Simulation summary

With r2SCAN, we obtain for Fe3Zn5 in No. 65 a maximum local moment m_max of 2.69 μ_B, a μ_0M of 0.83 T, an absolute DOS spin polarization at E_F of 12 % and a magnetic energy difference ΔE = E_other − E_FM (lowest-energy other order) of 33 meV per magnetic atom.

Calculations on Ti5Mn4Cu in No. 123 with r2SCAN (remark: the magnetic order is undecided) yield a maximum local moment m_max of 2.33 μ_B, a μ_0M of 0.00 T, an absolute DOS spin polarization at E_F of 0.00 % and a magnetic energy difference ΔE = E_other − E_FM (lowest-energy other order) of -3 meV per magnetic atom.